K2LaPuS4 in P2/m / r2SCAN+rVV10 / computed band gap: 0.76 eV